1. O vacancy with 2 N in place of 2 O beside it near the interface of orthorhombic Hf0.5Zr0.5O2(100) on amorphous SiO2, 0.3 Å into the orthorhombic Hf0.5Zr0.5O2 from interface 1: r²SCAN (remark: one site in one model; one charge is only metastable; the defect moves or rebonds away from this site; includes a wider rearrangement of the stack; the same calculation in HSE06 missed its lab check) (0/-1) charge transition level above the VBM of orthorhombic Hf$_{0.5}$Zr$_{0.5}$O$_2$ 5.97 eV